Ti2GeSi3 (C2221), dilute Re solute / r2SCAN / ΔH_sol(Re): -0.76 eV / solution energy of Re at the solubility limit: 0.31 eV / misfit volume of Re: -5.6 Å3
GaTi3N2 (P63/mmc, no. 194), dilute Re impurity / r2SCAN / ΔH_sol(Re): 0.60 eV / solution energy of Re at the solubility limit: 0.99 eV / misfit volume of Re: -1.2 Å3
Ta2Nb3C4 (C2/m, no. 12), dilute Re impurity / r2SCAN / ΔH_sol(Re): 1.23 eV / solution energy of Re at the solubility limit: 1.57 eV / misfit volume of Re: -2.6 Å3
rock-salt HfN (Fm-3m, no. 225), dilute Re impurity / r2SCAN / ΔH_sol(Re): 3.54 eV / solution energy of Re at the solubility limit: 3.64 eV / misfit volume of Re: -2.9 Å3
Fe3Ir2 (C2/m, no. 12), dilute Re impurity / r2SCAN / ΔH_sol(Re): 0.19 eV / solution energy of Re at the solubility limit: 0.55 eV / misfit volume of Re: 2.9 Å3